Calculated properties

r²SCAN predicts that interstitial He in FeGa [R-3m] has a binding energy of a single interstitial He atom of -3.15 eV, an excess volume of the cell with one added He atom over the pristine cell of 10.6 Å^3 and a ΔM_tot of the cell on adding one He atom of 0.00 Bohr magnetons.

r²SCAN predicts that interstitial He in LaPd2Al10 [Fmmm] has a binding energy of a single interstitial He atom of -2.40 eV, an excess volume of the cell with one added He atom over the pristine cell of 12.4 Å^3 and a ΔM_tot of the cell on adding one He atom of 0.00 Bohr magnetons.

r²SCAN gives He(i) in TiZr2C2 [No. 12] a binding energy of a single interstitial He atom of -2.07 eV, an excess volume of the cell with one added He atom over the pristine cell of 4.4 Å^3 and a ΔM_tot of the cell on adding one He atom of 0.07 Bohr magnetons.

r²SCAN predicts that He(i) in Al3Zn2Y3 [No. 63] (remark: in a cell of 32 atoms) has a binding energy of a single interstitial He atom of -1.12 eV and an excess volume of the cell with one added He atom over the pristine cell of 3.6 Å^3.

r²SCAN predicts that He(i) in molybdenum dinitride [No. 187] (remark: in a cell of 24 atoms) has a binding energy of a single interstitial He atom of -3.03 eV and an excess volume of the cell with one added He atom over the pristine cell of 3.5 Å^3.